Simulation summary

- hydroxylated α-cristobalite SiO2(101) (single silanols, 4.9 OH/nm²), band of the bend of OH bonded to Si (mixed with the Si-O stretch of OH bonded to Si; motion of the slab's own bonds; the lower in wavenumber of 2 such; 2 modes per cell) at the reacting site before the step Zn-O-H* + HfCl4 → Zn-O-HfCl3* + HCl (earlier: ZnMe2 binds at O-H and loses Me as CH4, then H2O replaces the grafted group's Me with OH, releasing CH4), cell area 1.6 nm²: r2SCAN+rVV10 (remark: not checked against measurements) infrared intensity (per cell, field normal to the surface) 7.9 km/mol